Computed values

When a surface Al atom (bonded to 6 Ni and 3 Al, and to O of the adsorbate; 0.2 Å above the adsorbate-free surface's top heavy atom; one of 2 alike) beside intact adsorbed CO2 on bare, unpassivated (110) NiAl (areal coverage of 1.08 per square nanometer) is calculated with PBEsol ΔSCF on r2SCAN+rVV10 geometries (remark: its lab check passed, but had no case like this; at best metastable, as a reacted form is lower), the Al 2p3/2 relative binding energy (substrate line set to zero) is 0.56 eV.

When a surface Al atom (bonded to 6 Ru and 4 Al, and to Cl of the adsorbate; 0.1 Å below the adsorbate-free surface's top heavy atom) beside reacted TaCl5 (split into Cl4Ta (on Al and Ru) and Cl (on Al and Ru)) on bare RuAl(110) (coverage 1.00 per nm²) is calculated with r2SCAN ΔSCF on r2SCAN+rVV10 geometries (remark: its lab check passed, but had no case like this; other products may be lower), the Al 2p3/2 relative binding energy (substrate line set to zero) is 0.77 eV, the initial-state contribution to the substrate-referenced aluminum 2p3/2 binding-energy shift is 0.90 eV and the ΔBE_final(Al 2p3/2) vs. substrate peak is -0.13 eV.

We ran PBEsol ΔSCF on r2SCAN+rVV10 geometries on a surface Al atom (bonded to 4 O; 3.0 Å below the surface's top heavy atom; one of 4 alike) of non-crystalline Al2O3 carrying 7.2 OH per nm² of surface (remark: one small patch, and a learned potential made the glass; the surface is metastable, as it has a lower form) and found that its Al 2p3/2 relative binding energy (substrate line set to zero) is 0.16 eV.